First-principles data

r²SCAN run on InGaZnO₄ [R3m], Ir-on-Ga substitution, substitution level 1/4 finished: unit cell dimension a = 3.344 Å, c-axis length = 25.76 Å, average nearest-neighbor distance at the 5-coordinate dopant site = 2.043 Å, volumetric strain based on volume per atom = 2.016 %
r²SCAN run on Hf₆Al₂N [Fm-3m] finished: unit cell dimension a = 8.740 Å
r²SCAN run on Y₆Al₂N [Fm-3m] finished: unit cell dimension a = 9.604 Å
r²SCAN run on ZnInSn [F-43m], Al substituting for Zn, 1 in 8 finished: unit cell dimension a = 6.634 Å, average nearest-neighbor distance at the 8-coordinate dopant site = 2.896 Å, volumetric strain based on volume per atom = 0.877 %
r²SCAN run on ordered In₀.₇₅Al₀.₂₅P₀.₆₂₅Sb₀.₃₇₅ [Pm], Ru-on-In substitution (site 5 of 6), substitution level 1/12 finished: unit cell dimension a = 7.345 Å, b-axis lattice constant = 4.218 Å, c-axis length = 14.12 Å, average nearest-neighbor distance at the 4-coordinate dopant site = 2.335 Å, volumetric strain based on volume per atom = -2.508 %
r²SCAN+D3(BJ) run on W₂MoVS₈ [Imm2], P-on-S substitution (site 3 of 4), substitution level 1/16 finished: unit cell dimension a = 3.180 Å, b-axis lattice constant = 24.04 Å, c-axis length = 5.515 Å, average nearest-neighbor distance at the 3-coordinate dopant site = 2.408 Å, volumetric strain based on volume per atom = -0.493 %
r²SCAN run on Ta₃Pt₅ [Cmmm] finished: unit cell dimension a = 8.013 Å, b-axis lattice constant = 8.110 Å, c-axis length = 3.926 Å, ρ = 19.77 g cm⁻³, mean nearest-neighbor separation = 2.784 Å, average distance from Ta to its 12 nearest neighbors = 2.826 Å
GGA-PBEsol run on Eu₂PI [R-3m] finished: unit cell dimension a = 4.269 Å, c-axis length = 22.25 Å [measured: a = 4.445, c = 23.126 Å (anti-NaFeO2 type)]